First-principles data

[DFT-r2SCAN] Pd2 Sc3 Zn3 [P6̄2m, #189]: mean Bader charge (Sc) = 1.57 e, mean Bader charge (Pd) = -1.57 e, mean Bader charge (Zn) = -0.52 e
[DFT-r2SCAN] O4 Sc2 Y1 [Cmcm, #63]: mean Bader charge (Y) = 2.08 e, mean Bader charge (Sc) = 1.89 e, mean Bader charge (O) = -1.47 e
[r²SCAN+U] PbCuCo2F8 [Cmmm]: mean Bader charge (Pb) = 1.63 e, mean Bader charge (Cu) = 1.43 e, mean Bader charge (Co) = 1.55 e, mean Bader charge (F) = -0.77 e
[r²SCAN+rVV10] C12H9ClN2S [P-1]: mean Bader charge (C) = 0.16 e, mean Bader charge (H) = 0.07 e, mean Bader charge (N) = -1.30 e, mean Bader charge (S) = 0.27 e, mean Bader charge (Cl) = -0.28 e
[r²SCAN+rVV10] Ir1 Sb2 Sr1 [Cmcm, #63]: mean Bader charge (Sr) = 1.42 e, mean Bader charge (Ir) = -1.21 e, mean Bader charge (Sb) = -0.11 e
[DFT-r2SCAN] Eu1 Na1 Tl2 [Fm3̄m, #225]: mean Bader charge (Na) = 0.78 e, mean Bader charge (Eu) = 1.17 e, mean Bader charge (Tl) = -0.97 e
[r²SCAN+rVV10] magnesium gallium selenide (MgGa₂Se₄) [I4̄, #82]: mean Bader charge (Mg) = 1.64 e, mean Bader charge (Ga) = 1.08 e, mean Bader charge (Se) = -0.95 e
[DFT-r2SCAN] Ge1 In1 N2 V4 [P6̄m2, #187]: mean Bader charge (V) = 1.23 e, mean Bader charge (In) = -0.57 e, mean Bader charge (Ge) = -0.82 e, mean Bader charge (N) = -1.77 e
[DFT-r2SCAN] In1 Pd1 Zn11 [C2/m, #12]: mean Bader charge (Pd) = -0.71 e, mean Bader charge (Zn) = 0.03 e, mean Bader charge (In) = 0.33 e
[r²SCAN+rVV10] GeF2 [Pnma]: mean Bader charge (Ge) = 1.54 e, mean Bader charge (F) = -0.77 e
[DFT-r2SCAN] C1 Cr3 P1 [Cmcm, #63]: mean Bader charge (Cr) = 0.98 e, mean Bader charge (C) = -1.62 e, mean Bader charge (P) = -1.32 e
[r²SCAN+rVV10] Cl2 S2 V1 [C2/m, #12]: mean Bader charge (V) = 1.65 e, mean Bader charge (S) = -0.25 e, mean Bader charge (Cl) = -0.58 e